DFT results

compound  symmetry  functional  calculated band gap [eV]
InB4PSb4  I-4  PBEsol  0.68